Calculated properties

A Zn atom (bonded to 4 O; 3.38 Å from the defect) at interstitial H (charge +1; as a hydroxyl; nearest metals Zn at 2.4 Å, Zn at 2.5 Å, Zn at 2.6 Å, Zn at 2.8 Å and Zn at 2.8 Å) in amorphous gallium-zinc oxide (1:5 Ga:Zn) was studied in LAK on r2SCAN geometries (remark: such values missed their lab check; a learned potential made the glass), where its zinc-67 quadrupolar coupling C_Q equals 30.9 MHz.

A Zn atom (bonded to 2 O at 1.93 to 1.96 Å, 1 Zn at 2.57 Å and 1 Al at 2.64 Å; 1.7 Å from the defect's centre; 0.7 Å into the amorphous In3GaZn2O8 from the interface) at an O vacancy (charge 0; 0.4 Å into the amorphous Al2O3 from the interface) in a stack of amorphous Al₂O₃/amorphous In₃GaZn₂O₈ heterostructure was studied in r2SCAN ΔSCF on HSE06 geometries (remark: atoms' shifts narrowly missed their lab check; one small model of the interface), where its Zn 2p core-level shift relative to the same atom in the defect-free structure equals 0.04 eV.

Within HSE06 on r2SCAN geometries, Zn₂SnO₄ (P₄₁₂₂) with 3.12% of the O sites occupied by F (1.5×10²¹ cm⁻³) (ordered neutral dopants, site coordinated by 3 Zn + 1 Sn, undoped-host r2SCAN lattice, point symmetry 1, no SOC) (remark: this method missed its lab check; another form is close in energy, and other methods may prefer it) is found to have a computed shift in band-gap energy when the undoped host is given as many electrons, balanced by a uniform positive background charge of -0.165 eV, an optical bandgap increase of the undoped host with as many excess electrons in a homogeneous neutralizing background of 1.274 eV, a Drude effective mass of the pure host with as many conduction electrons on a homogeneous positive background of 0.440 mₑ and an unscreened plasma energy ħω_p of the undoped host at the same electron density in jellium of 2.20 eV.

An O atom (bonded to 3 Ga; 2.72 Å from the defect) at an O vacancy holding one H (charge +1; as H on metal; the missing O was bonded to 3 Ga; nearest metals Ga at 1.8 Å, Ga at 2.0 Å, Ga at 2.1 Å, Ga at 3.1 Å and Ga at 3.6 Å) in amorphous indium-gallium oxide (1:5 In:Ga) was studied in LAK on r2SCAN geometries (remark: such values missed their lab check; a learned potential made the glass), where its oxygen-17 quadrupolar coupling C_Q equals 4.77 MHz.

A surface F atom (bonded to Hf; accepting an H bond from O; 0.7 Å below the adsorbate-free surface's top heavy atom; one of 2 alike) beside intact adsorbed HCOOH on amorphous HfO2 with 6.7 F per nm² (coverage 0.84 per nm²) was studied in r2SCAN+rVV10 (remark: one small patch, and a learned potential made the glass; the surface is metastable, as it has a lower form; at best metastable, as a reacted form is lower; a bond of the surface opens), where its interatomic distance between bonded F and Hf atoms equals 2.01 Å and its H-to-acceptor distance in the hydrogen bond received from oxygen equals 1.44 Å.

The band of the umbrella of CH3 bonded to Si (the lower in wavenumber of 2 such; one mode per cell) at the reacting site after the step O-H* + HfCl4 → O-HfCl3* + HCl on silylated α-cristobalite SiO₂(101) (OSiMe3 coverage 2.4 nm⁻², OH coverage 2.4 nm⁻²) (simulation cell of 1.6 nm²) was studied in DFT (PBEsol) (remark: such values missed their lab check in r2SCAN+rVV10; one of several forms of this termination; the product may have lower forms), where its ν̃_harm equals 1151 cm⁻¹.

Within PBEsol on r2SCAN geometries, Hf on Au's site in Au (space group Fm-3m) (remark: not checked against measurements) is found to have a solution energy of Hf relative to bulk Hf of -2.02 eV.

Within r2SCAN+rVV10, polar orthorhombic (Pca21) HfO2 with Sc on 6.25% of the cation sites and compensating vacancies on 1.56% of the O sites (clamped to the polar phase's (001) plane at +2% biaxial strain, in its own lowest orientation, one quasi-random Hf30Sc2O63 cell) is found to have a mean Bader charge on Sc atoms of 2.12 e, a mean Bader charge on Hf atoms of 2.73 e and a mean Bader charge on O atoms of -1.37 e.